{"formula": "cubic LaPd3(100) on rhombohedral aluminum fluoride (11-20)", "xc": "r2SCAN+rVV10", "shortest nearest-neighbour distance across the interface [Å]": 2.37, "interfacial dipole [eV]": -2.90}